Simulation summary

Q: What does PET-MAD-S 1.6 (machine-learned potential) give for Lu2WMo (space group P4mm)?
A: The volume is 21.4 Å³ per atom.

Task: estimate the r2SCAN result for Zr4MnPdP2 (space group Pm).
Answer: volume 18.0 Å³ per atom

Task: estimate the LDA result for SrCu2O2 (space group I41/amd) (+1.5% uniaxial deformation along [110]).
Answer: hole mass (harmonic mean over directions) 0.769 m_e

Task: estimate the revTPSS result for Pt3O8 (space group R-3) (-1% isotropic strain within the (0001) plane).
Answer: density of states within about 0.4 eV of the Fermi level 0.613 states/eV per atom

Task: estimate the PET-OMat-S (machine-learned potential) result for a sheet of ZrS2.
Answer: mean in-plane Young's modulus of the sheet 69.37 N/m

Q: What does PBEsol+SOC give for Y2PdZnO6 (space group R-3)?
A: The computed smallest direct gap is 1.666 eV.

Task: estimate the rMS-RPBEl result for Pb4Te3Se (space group Pm-3m).
Answer: energy of formation -0.38 eV per atom

Task: estimate the r2SCAN result for Y3C2 (space group R-3m) (external pressure of 5 GPa).
Answer: density of states within about 0.2 eV of the Fermi level 0.321 states/eV per atom

Task: estimate the PBEsol+DMFT result for Mo2W2S7Te (space group P3m1).
Answer: largest lasting moment of a d shell in the paramagnet 0.066 μB and largest instantaneous moment of a d shell 1.749 μB

Task: estimate the r2SCAN result for AgSbH6 (space group P4/mmm) (P4/mmm order with 67% unlike pairs).
Answer: density 3.782 g/cm³ and mean distance to the nearest neighbour 1.845 Å

Task: estimate the SevenNet-0 (machine-learned potential) result for MnFe4Pt3 (space group Pm) (+1% isotropic strain within the (001) plane).
Answer: volume 13.0 Å³ per atom

Q: What does r2SCAN give for Pt3Rh2Al (space group Cmmm)?
A: The lowest optical phonon at the zone centre (negative if imaginary) is 50.80 cm⁻¹.

Task: estimate the r2SCAN result for CdMg7S6Se2 (space group P3m1).
Answer: volume 23.8 Å³ per atom

Task: estimate the TM result for ZrSn5Ga2O2 (space group Amm2) (remark: doubtful: it includes the strain energy of another functional's geometry).
Answer: energy of formation -0.61 eV per atom

Q: What does r2SCAN give for LiNbIrTl (space group F-43m)?
A: The energy of formation is -0.26 eV per atom.

Task: estimate the LDA result for Fe3Pt4Al (space group Pmmm).
Answer: volume 13.2 Å³ per atom

Q: What does r2SCAN give for Ag2HgSiSSe3 (space group Cm)?
A: The mean electron mass is 0.15 electron masses.

Q: What does HSE12s give for Sn5STe4 (space group Imm2) (external pressure of 4 GPa)?
A: The computed band gap is 0.00 eV.

Q: What does PET-MAD-S 1.6 (machine-learned potential) give for Au4AgSn (space group C2/m)?
A: The energy of formation is -0.01 eV per atom.

Q: What does PBEsol give for Mg2CdZn2O5 (space group I-4m2)?
A: The volume is 12.6 Å³ per atom.

Q: What does r²SCAN+SOC give for La2S2HF (space group Pmma) (remark: doubtful: it includes the strain energy of another functional's geometry)?
A: The energy relative to the P-6m2 order is 3.930 meV/atom.

Q: What does r2SCAN give for V8Co (space group I4/mmm)?
A: The lattice constant a is 8.792 Å, the lattice constant c is 2.984 Å, the density is 6.717 g/cm³ and the mean distance to the nearest neighbour is 2.537 Å.

Task: estimate the MACE-MPA-0 (machine-learned potential) result for potassium cyanamide (space group C2/m).
Answer: energy of formation -0.56 eV per atom

Q: What does r²SCAN+SOC give for Sr2MnNbO6 (space group Fm-3m)?
A: The density of states within about 0.2 eV of the Fermi level is 0.168 states/eV per atom, the largest spin moment on one atom is 3.696 μB and the largest orbital moment on one atom, in size is 0.013 μB.

Q: What does r²SCAN+rVV10 give for CoCu6Al7 (space group P2/m) (-1.5% biaxial strain in the (001) plane) (remark: doubtful: the k-mesh, or the interpolation on it, may be too coarse)?
A: The density of states within about 0.4 eV of the Fermi level is 0.230 states/eV per atom.

Q: What does r²SCAN+SOC give for MnC18N5H16O4 (space group P-1) (+4.5% strain along [001], no Poisson relaxation)?
A: The largest spin moment on one atom is 3.645 μB and the largest orbital moment on one atom, in size is 0.016 μB.

Task: estimate the HISS result for MgCd2Ni2O5 (space group Cm).
Answer: largest spin moment on one atom 1.737 μB

Q: What does rev-vdW-DF2 give for NbZr3Se6Te2 (space group P3m1) (on the lattice of NbMo3Se6Te2)?
A: The density of states within about 0.4 eV of the Fermi level is 0.770 states/eV per atom.

Task: estimate the r2SCAN result for SrCa2In2As4 (space group P1) (ordered variant in P1) (remark: doubtful: it includes the strain energy of another functional's geometry).
Answer: energy relative to the C2/m order -1.078 meV/atom

Task: estimate the PBEsol result for Zr6N (space group P-31m) (-1% uniaxial deformation along [11-20]).
Answer: volume 19.8 Å³ per atom

Q: What does LDA give for NiAs-type titanium monosulfide?
A: The elastic constant C13 is 120.2 GPa, the elastic constant C33 is 347.9 GPa, the elastic constant C44 is 191.4 GPa, the Poisson's ratio (Hill average) is 0.229, the longitudinal speed of sound in a polycrystal is 8.128 km/s and the transverse speed of sound in a polycrystal is 4.818 km/s.

Q: What does HSE06 give for Fe6BSi2 (space group P-62m) (+1.5% biaxial strain in the (0001) plane)?
A: The volume is 11.2 Å³ per atom.